Calculated properties

crystal, symmetry, case, functional, remark, surface energy σ [J/m2]
CuBi intermetallic, Pmma, (001) face, r2SCAN, -, 0.09
CuSeO4, P-1, (1-10) surface, r2SCAN+U+rVV10, -, 0.35
sodium cobalt oxide Na3Co7O14, Cm, (010) face, r2SCAN+U+rVV10, -, 1.87
La3 N1 Te3(100) slab, Pnma, -, r2SCAN+rVV10, -, 0.65
Gd1 H1 O1(331) slab, F-43m, -, r2SCAN, -, 0.99
F1 Mg16 N23 Sb8(010) slab, P1, -, r2SCAN, may be polar, 1.69
NiV3O6, R3, (11-20) surface, r2SCAN, -, 1.39
NaTi5O4, R-3m, (0001) surface, r2SCAN+rVV10, -, 1.10
titanium copper gold silicide Ti2CuAuSi2, Immm, (112) face, r2SCAN, -, 1.41
In16 S16 Se7 Tl1(100) slab, Pmm2, -, r2SCAN, perhaps lowered by a distortion, 0.42
lutetium hafnium nitride LuHf2N2, R-3m, (01-18) face, r2SCAN, -, 1.92
GeF2, P212121, (010) surface, r2SCAN+rVV10, -, 0.23
magnesium nickel oxide Mg10Ni3O16, Pmmn, "(111) face, without spin polarization", r2SCAN, may be polar, 1.55
bismuth tantalum oxide BiTa3O9, P2_1/m, (10-1) face, r2SCAN, -, 0.81
Ba3SrRu2O9, P63/mmc, (10-14) surface, r2SCAN, -, 0.91
barium copper scandium selenide BaCuScSe3, Cmcm, (130) face, r2SCAN, -, 0.40
Ge1 S2(001) slab, I-42d, -, r2SCAN, -, 0.08
zinc nickel oxide ZnNi4O8, R-3m, (02-21) face, r2SCAN, -, 1.29
thallium lutetium oxide TlLuO2, R-3m, (0001) face, r2SCAN, -, 0.04
F5 K2 O1 Sb1(010) slab, Cm, -, r2SCAN+rVV10, -, 0.44
bismuth indium sulfide Bi2In4S9, P2_1/m, (100) face, r2SCAN+rVV10, -, 0.49
sodium tantalum niobium telluride Na2TaNbTe4, P-6m2, (11-20) face, r2SCAN+rVV10, -, 0.81
Ga3 Ge2 In1 S2(011) slab, Pc, -, r2SCAN, -, 0.56
aluminum iridium telluride Al3IrTe6, P-31c, (10-10) face, r2SCAN+rVV10, -, 0.37
Ca1 In16 Na1 Ni16 Pr6(001) slab, C2/m, without spin polarization, PBEsol, -, 0.71
magnesium zirconium sulfide MgZrS2, P6_3/mmc, (10-12) face, r2SCAN, -, 1.26
ScMnCo2 intermetallic, Fm-3m, (110) face, r2SCAN, -, 1.92
KRh3O6, P-6m2, (0001) surface, r2SCAN, -, 0.18
C1 Ca10 O27 P6(111) slab, P1, -, r2SCAN, may be polar, 0.92
wolframite-type MgMoO4(110) slab, P2/c, -, r2SCAN+rVV10, -, 0.93
calcium gallium aluminum oxide Ca2GaAlO5, Pnma, (101) face, r2SCAN, -, 1.44
lithium niobite (LiNbO2), -, (0001) face, r2SCAN, -, 1.14